Calculated properties

Within rev-vdW-DF2, the surface reaction CCCC_ads → CCC_ads + C_ads over Rh(211) is found to have a transition-state C–C bond length for the bond being broken of 2.10 angstrom, a transition-state imaginary-mode wavenumber with immobile slab atoms, sign dropped of 493 cm⁻¹, a net QTAIM charge on the adsorbate in the transition state of -1.16 e and a zero-point energy correction to the forward activation energy of -0.06 eV.
Within rev-vdW-DF2, ring opening of adsorbed cyclo[CCCH(O)CHCHCH] to CCHCHCHCH(C)O* on Ru(10-11) is found to have a transition-state C–C bond length for the bond being broken of 2.02 angstrom, a transition-state imaginary-mode wavenumber with immobile slab atoms, sign dropped of 430 cm⁻¹, a net QTAIM charge on the adsorbate in the transition state of -1.34 e and a zero-point energy correction to the forward activation energy of -0.06 eV.
Within rev-vdW-DF2, the CHCCHCCH* fragmentation step giving CHCCH* + CHC* on an Mo(110) slab (remark: the barrier may be too low, as DFT didn't follow the whole path) is found to have a transition-state C–C bond length for the bond being broken of 2.08 angstrom, a transition-state imaginary-mode wavenumber with immobile slab atoms, sign dropped of 47 cm⁻¹, a net QTAIM charge on the adsorbate in the transition state of -2.67 e and a zero-point energy correction to the forward activation energy of -0.09 eV.
the CF2CO* fragmentation step giving CF2* + CO* on an Ir(211) slab was studied in rev-vdW-DF2, where its transition-state C–C bond length for the bond being broken equals 1.80 angstrom, its transition-state imaginary-mode wavenumber with immobile slab atoms, sign dropped equals 520 cm⁻¹, its net QTAIM charge on the adsorbate in the transition state equals -0.34 e and its zero-point energy correction to the forward activation energy equals -0.06 eV.